Crystal & Symmetry & System & Method & Remark & Result \\
\hline
monoclinic HfO$_{2}$ & P2$_{1}$/c, No. 14 & Sc$_{Hf}$–Cu$_{i}$ center, charge -2 & r²SCAN & - & 2-atom average of the O net atomic charge (Bader) at 1.6 Å from the defect center -1.29 e; Q_O (Bader, single atom at r = 2.4 Å from the defect centre) -1.30 e; Q_O (Bader, single atom at r = 2.5 Å from the defect centre) -1.36 e; Q_O (Bader, single atom at r = 2.8 Å from the defect centre) -1.36 e; Q_O (Bader, single atom at r = 3.0 Å from the defect centre) -1.37 e; Q_Hf (Bader, single atom at r = 3.1 Å from the defect centre) 2.47 e \\
bare Cu(111) & - & O atom (bonded to C and Si, and to Cu of the surface) of intact adsorbed Si(OEt)4, coverage 0.67 per nm² & r²SCAN on r²SCAN+rVV10 geometries & - & Bader charge on O in the ground state -1.40 e; Bader charge of O with the core hole (hole charge included) -0.82 e; gain in QTAIM electron population of the adsorbate due to the core hole (exaggerates the charge transfer) 0.30 \\
cuprite Cu$_{2}$O & - & Mg$_{Cu}$–Mg$_{Cu}$ center, charge +2 & r²SCAN & - & Q_O (Bader, single atom at r = 3.7 Å from the defect centre) -1.21 e; Q_O (Bader, single atom at r = 3.8 Å from the defect centre) -1.22 e; 2-atom average of the Cu net atomic charge (Bader) at 4.4 Å from the defect center 0.56 e; Q_Cu (Bader, single atom at r = 4.6 Å from the defect centre) 0.56 e; Q_Cu (Bader, single atom at r = 4.7 Å from the defect centre) 0.57 e; Q_Cu (Bader, single atom at r = 5.4 Å from the defect centre) 0.57 e \\
hydroxylated α-cristobalite SiO$_{2}$(101) (single silanols, 4.9 OH/nm²) & - & O atom (in C4H11O2Si; bonded to C and Si; accepting an H bond from O; one of 2 alike) of the adsorbed product of the step O-Si(OEt)3* → O-SiH(OEt)2* + MeCH=O (earlier: Si(OEt)4 binds at O-H and loses OEt as EtOH), coverage 0.61 per nm² & r²SCAN on r²SCAN+rVV10 geometries & the product may have lower forms & Bader charge on O in the ground state -1.39 e; Bader charge of O with the core hole (hole charge included) -0.79 e; gain in QTAIM electron population of the adsorbate due to the core hole (exaggerates the charge transfer) 0.11; spread of initial-state O 1s binding-energy shifts over like sites (maximum minus minimum) 0.07 eV \\
antiferrodistortive SrTiO$_{3}$ & - & La$_{Sr}$–Va$_{Ti}$ center, charge -3 & r²SCAN & - & 3-atom average of the O net atomic charge (Bader) at 1.7 Å from the defect center -1.22 e; Q_O (Bader, single atom at r = 3.1 Å from the defect centre) -1.33 e; average Bader charge of 2 O atoms 3.2 Å from the defect center (lower-valued of 2 types at that distance) -1.33 e; mean Bader charge on the 3 O atoms in the higher-valued of 2 groups at 3.2 Å from the defect centre -1.22 e; 2-atom average of the Ti net atomic charge (Bader) at 3.3 Å from the defect center 2.25 e; Q_O (Bader, single atom at r = 3.4 Å from the defect centre) -1.33 e \\
clean β-Ga$_{2}$O$_{3}$(010) surface & - & surface O atom (bonded to Ga, and to Si of the adsorbate; 0.5 Å above the adsorbate-free surface's top heavy atom) beside reacted SiH2I2 (split into SiH2 (on O) and 2 × I (on Ga)), coverage 0.73 per nm² & r²SCAN on r²SCAN+rVV10 geometries & the surface is metastable, as it has a lower form; other products may be lower & Bader charge on O in the ground state -1.48 e; Bader charge of O with the core hole (hole charge included) -0.86 e \\
hydroxylated (001) surface of anatase TiO$_{2}$ with 4.7 terminal OH groups per nm² & - & O atom (in C3H6O; bonded to C, and to Ti of the surface; accepting an H bond from O) of reacted acetone (turned into C3H7O2 (with OH from the slab, on Ti)), coverage 0.78 per nm² & r²SCAN on r²SCAN+rVV10 geometries & the real surface's full reconstruction is left out; other products may be lower & Bader charge on O in the ground state -1.15 e; Bader charge of O with the core hole (hole charge included) -0.71 e; gain in QTAIM electron population of the adsorbate due to the core hole (exaggerates the charge transfer) 0.42 \\
monoclinic ZrO$_{2}$(001) hydroxylated to 7.5 bridged OH groups/nm² & - & surface O atom (bonded to 2 Zr, and to Hf of the adsorbate; 0.3 Å below the adsorbate-free surface's top heavy atom) beside the adsorbed product of the step O-Hf(C5H5)(NMe2)2* + H2O → O-Hf(C5H5)(NMe2)(OH)* + HNMe2 (earlier: HfCp(NMe2)3 binds at O-H and loses NMe2 as HNMe2), coverage 0.93 per nm² & r²SCAN on r²SCAN+rVV10 geometries & the product may have lower forms & Bader charge on O in the ground state -1.30 e; Bader charge of O with the core hole (hole charge included) -0.80 e \\